Calculated properties

HSE run on Al4Ga2PNAs4 (Cm, monoclinic) (remark: doubtful: it includes the strain energy of another functional's geometry) finished: energy of mixing from GaAl2NAs2 and GaAl2PAs2 in the Imm2 structure = 23.19 meV/atom